Formula	Space group	Case	Method	Remark	Result	measured
GeSb2Se4	R3m	-	r2SCAN+rVV10	-	hole mass (harmonic mean over directions) 0.148 m_e	-
ordered In$_{0.5}$Al$_{0.5}$As$_{0.25}$Sb$_{0.75}$	Amm2	-	MACE-MPA-0 (machine-learned potential)	-	shear modulus (Hill average) 21.12 GPa; Young's modulus (Hill average) 55.17 GPa; highest zone-centre vibration of the computed cell 300.1 cm⁻¹; Poisson's ratio (Hill average) 0.306; Vickers hardness (empirical estimate) 3.189 GPa; longitudinal speed of sound in a polycrystal 3.958 km/s	-
AlScYN$_3$	P3m1	lead incorporated on the aluminum sublattice, substitution level 1/4	WC	-	calculated widest gap near the Fermi level 0.504 eV; calculated gap between filled and empty levels 0.000 eV	-
Ga$_4$In$_2$AsN$_5$	Cm	-	PET-OMat-S (machine-learned potential)	-	longitudinal speed of sound in a polycrystal 5.685 km/s; transverse speed of sound in a polycrystal 3.141 km/s; elastic Debye temperature 424.1 K	-
ordered Hf$_{0.75}$Zr$_{0.25}$O$_2$	I$\bar{4}$2m	neutral zirconium on the hafnium site (site 2 of 2), periodic cell with 48 atoms	r2SCAN meta-GGA	-	mean outward shift of the defect site's first shell of neighbours 0.012 Å; largest shift of a host atom 0.013 Å	-
ScFeCl6	R3	-	DFT-LDA	-	net moment 0.62 μB/atom	-
(110) alpha-elemental tin surface	Fd$\bar{3}$m	H-passivated thin film, t = 9.4 Å	DFT (PBE)	-	distance between the film's outermost nuclei other than H 6.912 Å; shortest distance between two atoms other than H 2.851 Å	-
ordered Cs$_{0.5}$K$_{0.5}$H	R$\bar{3}$m	barium incorporated on the cesium sublattice, substitution level 1/7	DFT-LDA	doubtful: a missing or small moment may come from starting with too little spin, or none	net spin moment of the cell 0.000 μB; largest spin moment on one atom 0.000 μB	-
(100) In$_5$N$_4$As surface	Imm2	5.5 Å thick layer	AM05	-	electron affinity 4.26 eV	-
ordered Ga$_{0.5}$Al$_{0.5}$P	R3m	neutral vacancy on the gallium sublattice, 28-atom supercell, referenced to the pure elements	WC	doubtful: it includes the strain energy of another functional's geometry	defect formation energy 4.52 eV	-
(11$\bar{2}$0) InAuTe$_2$ surface	P3m1	9.1 Å thick layer	DFT (PBEsol)	-	ionization energy 5.09 eV	-
HfTiMo2O8	P2	-	MACE-MPA-0 (machine-learned potential)	-	volume 13.4 Å³/atom	-
ZrHf$_2$SSe$_5$	Cm	2D sheet, 1L nanosheet	r2SCAN+D3(BJ)	-	electron affinity 5.00 eV	-
(010) CaSrSi surface	Pnma	9.8 Å thick layer	PBE+D4	-	calculated smallest direct gap 0.360 eV	-
ThGeTe	I4/mmm	-	DFT (PBEsol)	-	bulk modulus 85 GPa	-
(11$\bar{2}$0) Si$_3$CGe$_2$ surface	P3m1	3.6 Å thick layer	DFT-LDA	doubtful: it includes the strain energy of another functional's geometry	surface energy 0.73 J/m2	-
LiAlBr4	Cmmm	neutral Li vacancy, 48-atom cell, from the pure elements	SCAN	doubtful: it includes the strain energy of another functional's geometry	defect formation energy 3.94 eV	-
(010) yttrium orthotantalate surface	P2$_1$/c	9.9 Å thick layer	DFT (PBEsol)	-	mean distance to the nearest neighbour 1.954 Å; distance between the film's outermost nuclei 9.510 Å; shortest distance between two atoms 1.851 Å	-
Nb6HgSn	Pm-3	-	DFT (PBE)	-	lattice constant a 5.307 Å; density 9.741 g/cm³; mean distance to the nearest neighbour 2.720 Å; mean distance from Nb to its 14 nearest neighbours 3.084 Å	-
α-tin(II) oxide	-	2D sheet, 1L nanosheet	PBE+D3(BJ)	-	electron affinity 2.37 eV	SnO (P4/nmm): electron affinity = 3.8 eV (printed film about 4 nm thick, UPS)
Zn$_6$P$_3$I$_2$Br	P31m	-	PET-OMAD-S (machine-learned potential)	-	volume 24.5 Å³/atom	-
GaScO$_3$	R3c	-	DFT (PBE)	-	calculated band gap 3.57 eV	-
ordered Mg$_{0.5}$Zn$_{0.5}$Se	-	(11$\bar{2}$0)-cut slab, ≈10-Å-thick layer	r2SCAN meta-GGA	-	electron affinity 3.37 eV	-
HfZrSi2O8	Cm	V substituting for Si (site 1 of 2), 1 in 6	DFT (PBEsol)	doubtful	largest spin moment on one atom 0.663 μB	-
HgCd$_2$Se$_2$S	P3m1	-	r2SCAN meta-GGA	-	volume 27.9 Å³/atom	-
B2 ZrRu	Pm-3m	-	DFT (PBE)	-	density of states within about 0.2 eV of the Fermi level 0.312 states/eV per atom; mean Fermi velocity 7.092 10⁵ m/s	-
rock-salt scandium monosulphide	Fm$\bar{3}$m	-	DFT (PBEsol)	-	density of states within about 0.2 eV of the Fermi level 0.507 states/eV per atom; mean Fermi velocity 7.516 10⁵ m/s	-
(10$\bar{1}$0) Al$_3$Cu surface	P$\bar{3}$m1	4.8 Å thick layer	PET-OMAD-S (machine-learned potential)	-	surface energy 0.77 J/m2	-
(11$\bar{2}$0) BeGeAs$_2$ surface	R3m	3.8 Å thick layer	DFT (PBEsol)	-	mean distance to the nearest neighbour 2.252 Å; distance between the film's outermost nuclei 2.425 Å; shortest distance between two atoms 2.191 Å	-
(100) chromium(III) tantalate surface	Cmmm	6.5 Å thick layer	DFT (PBE)	-	mean distance to the nearest neighbour 1.892 Å; distance between the film's outermost nuclei 5.983 Å; shortest distance between two atoms 1.818 Å	-
PtTaSe$_4$	P$\bar{3}$m1	-	rev-vdW-DF2	-	lattice constant a 3.614 Å; lattice constant c 11.77 Å	-
ordered AlTe$_{0.25}$S$_{0.25}$Se$_{0.5}$	P3m1	-	MACE-MPA-0+D3(BJ) (machine-learned potential)	-	shear modulus (Hill average) 14.75 GPa; Young's modulus (Hill average) 37.67 GPa; highest zone-centre vibration of the computed cell 416.5 cm⁻¹; energy of mixing from Al2TeSe and Al2SSe in the P-6m2 structure 23.67 meV/atom	-